Computed values

| compound | symmetry | case | functional | remark | result |
|---|---|---|---|---|---|
| MgAl2Te4 | I-4, No. 82 | holes | HSE06 with spin–orbit coupling | - | S at carrier concentration 1e+18 cm⁻³ and T = 300 K 540 μV/K; S at carrier concentration 1e+19 cm⁻³ and T = 300 K 343 μV/K; S at carrier concentration 1e+20 cm⁻³ and T = 300 K 161 μV/K; S at carrier concentration 1e+21 cm⁻³ and T = 300 K 50 μV/K |
| HgBeTe2 | I-42d | holes | HSE06 with spin–orbit coupling | - | S at carrier concentration 1e+18 cm⁻³ and T = 300 K 441 μV/K; S at carrier concentration 1e+19 cm⁻³ and T = 300 K 251 μV/K; S at carrier concentration 1e+20 cm⁻³ and T = 300 K 93 μV/K; S at carrier concentration 1e+21 cm⁻³ and T = 300 K 29 μV/K |
| InAsO3 | R3m | electrons | HSE06 with spin–orbit coupling | - | S at carrier concentration 1e+18 cm⁻³ and T = 300 K -395 μV/K; S at carrier concentration 1e+19 cm⁻³ and T = 300 K -205 μV/K; S at carrier concentration 1e+20 cm⁻³ and T = 300 K -64 μV/K |
| Ca4SeS3 | P4/mmm, No. 123 | electrons | r2SCAN with spin–orbit coupling | - | S at carrier concentration 1e+18 cm⁻³ and T = 300 K -501 μV/K; S at carrier concentration 1e+19 cm⁻³ and T = 300 K -305 μV/K; S at carrier concentration 1e+20 cm⁻³ and T = 300 K -128 μV/K; S at carrier concentration 1e+21 cm⁻³ and T = 300 K -33 μV/K |
| chalcopyrite GaAlN2 | - | holes | HSE06 with spin–orbit coupling | - | S at carrier concentration 1e+18 cm⁻³ and T = 300 K 668 μV/K; S at carrier concentration 1e+19 cm⁻³ and T = 300 K 470 μV/K; S at carrier concentration 1e+20 cm⁻³ and T = 300 K 278 μV/K; S at carrier concentration 1e+21 cm⁻³ and T = 300 K 112 μV/K |
| tantalum triselenide | P21/m, No. 11 | holes | r2SCAN with spin–orbit coupling | The undoped crystal's own electrons and holes change the coefficient by 10 μV/K or more up to 10²⁰ per cm³ at 300 K, up to 10²¹ at 600 K and up to 10²¹ at 900 K, and the second set's often at heavier doping and lower temperature too. Those values hang on the overlap, and on giving electrons and holes the same relaxation time. r2SCAN can close a real gap. HSE06 gives these bands no gap | S at carrier concentration 1e+18 cm⁻³ and T = 300 K 31 μV/K; S at carrier concentration 1e+19 cm⁻³ and T = 300 K 32 μV/K; S at carrier concentration 1e+20 cm⁻³ and T = 300 K 45 μV/K; S at carrier concentration 1e+21 cm⁻³ and T = 300 K 36 μV/K |
| Ba2AlH7 | C2/c, No. 15 | electrons | r2SCAN with spin–orbit coupling | - | S at carrier concentration 1e+18 cm⁻³ and T = 300 K -608 μV/K; S at carrier concentration 1e+19 cm⁻³ and T = 300 K -410 μV/K; S at carrier concentration 1e+20 cm⁻³ and T = 300 K -218 μV/K; S at carrier concentration 1e+21 cm⁻³ and T = 300 K -63 μV/K |
| rubidium bromate | R3m, No. 160 | electrons | HSE06 with spin–orbit coupling | - | S at carrier concentration 1e+18 cm⁻³ and T = 300 K -464 μV/K; S at carrier concentration 1e+19 cm⁻³ and T = 300 K -270 μV/K; S at carrier concentration 1e+20 cm⁻³ and T = 300 K -112 μV/K; S at carrier concentration 1e+21 cm⁻³ and T = 300 K -46 μV/K |
| SrLaMgNbO6 | I-4, No. 82 | electrons | r2SCAN with spin–orbit coupling | - | S at carrier concentration 1e+18 cm⁻³ and T = 300 K -682 μV/K; S at carrier concentration 1e+19 cm⁻³ and T = 300 K -484 μV/K; S at carrier concentration 1e+20 cm⁻³ and T = 300 K -289 μV/K; S at carrier concentration 1e+21 cm⁻³ and T = 300 K -122 μV/K |
| Cu2InAlSe2S2 | C2, No. 5 | electrons | r2SCAN with spin–orbit coupling | The undoped crystal's own electrons and holes change the coefficient by 10 μV/K or more up to 10¹⁸ per cm³ at 900 K, and the second set's often at heavier doping and lower temperature too. Those values hang on the gap, and on giving electrons and holes the same relaxation time. r2SCAN usually makes a gap too narrow. HSE06 gives these bands a gap of 1.71 eV | S at carrier concentration 1e+18 cm⁻³ and T = 300 K -258 μV/K; S at carrier concentration 1e+19 cm⁻³ and T = 300 K -98 μV/K; S at carrier concentration 1e+20 cm⁻³ and T = 300 K -28 μV/K |
| C4H6ClLiO6 | P-1, No. 2 | electrons | r2SCAN with spin–orbit coupling | The electrons are so heavy that they may hop rather than move in bands, which the calculation assumes | S at carrier concentration 1e+18 cm⁻³ and T = 300 K -720 μV/K; S at carrier concentration 1e+19 cm⁻³ and T = 300 K -522 μV/K; S at carrier concentration 1e+20 cm⁻³ and T = 300 K -324 μV/K; S at carrier concentration 1e+21 cm⁻³ and T = 300 K -136 μV/K |
| CaAl2Sb2O7 | R32 | holes | r2SCAN with spin–orbit coupling | - | S at carrier concentration 1e+18 cm⁻³ and T = 300 K 608 μV/K; S at carrier concentration 1e+19 cm⁻³ and T = 300 K 411 μV/K; S at carrier concentration 1e+20 cm⁻³ and T = 300 K 223 μV/K; S at carrier concentration 1e+21 cm⁻³ and T = 300 K 87 μV/K |